Computed values

crystal, space group, theory, remark, bulk elastic modulus [GPa]
Ta3VW4, No. 65, PET-MAD-S 1.6 (machine-learned potential), -, 198
Al2PTaO8, No. 65, GGA-PBEsol, -, 238
Y3AlN, No. 221, GGA-PBEsol, -, 95
InAl3As2SbP, No. 6, PET-MAD-S 1.6 (machine-learned potential), -, 62
Ga3AlSb2As2, No. 38, MACE-MPA-0 (machine-learned potential), -, 53
TiRuAl2, No. 123, PET-OMAD-S (machine-learned potential), -, 132
LaNiZnSi, No. 160, GGA-PBEsol, -, 94
antiperovskite Sr3NSb, Pm-3m, PET-OMAD-S (machine-learned potential), -, 50
HfMn2O6, P-31m, SevenNet-0 (machine-learned potential), not the ground state, 234
LuCuO2, No. 194, GGA-PBEsol, -, 135
Mg3Y2La, No. 123, HSE06 hybrid DFT, -, 39
ZrIrCoAl, No. 216, HSE06 hybrid DFT, -, 182